When the calcium–fluorine complex (CaAl–FO) in α-alumina (R-3c) (charge state -2) is calculated with r2SCAN meta-GGA, the Bader effective charge of an individual Al atom at a distance of 2.0 Å from the defect center is 2.44 e, the Bader effective charge of an individual Al atom at a distance of 2.2 Å from the defect center is 2.43 e, the mean QTAIM charge q(O) of 2 atoms 2.4 Å from the centre of the defect is -1.63 e, the Bader effective charge of an individual Al atom at a distance of 2.6 Å from the defect center is 1.35 e, the mean QTAIM charge q(O) of 2 atoms 2.7 Å from the centre of the defect is -1.65 e and the Bader effective charge of an individual O atom at a distance of 2.8 Å from the defect center is -1.66 e.